Compound & Symmetry & Method & Result \\
\hline
rhombohedral Lu$_{6}$UO$_{12}$ & - & r2SCAN meta-GGA & a-axis lattice thermal conductivity at room temperature (r2SCAN, phonon BTE) 4.74 W/mK; κ$_{L}$ along b at room temperature (r2SCAN, phonon BTE) 4.74 W/mK; c-axis κ$_{lat}$ at room temperature from first-principles Boltzmann transport (r²SCAN) 6.28 W/mK; phonon MFP at 50% of cumulative κ$_{L}$ at room temperature from the Boltzmann transport equation with r2SCAN 82.8 nm; direction-averaged phonon thermal conductivity of the isotopically pure crystal at room temperature from the Boltzmann transport equation with r2SCAN 5.25 W/mK; four-phonon scattering fraction for heat-carrying modes at room temperature from the Boltzmann transport equation with r2SCAN 15.4 % \\
SrGe2 & P-3m1 & r²SCAN with the coupling to phonons & γ (r2SCAN, with SOC correction if any) 0.77 mJ/(mol K²) \\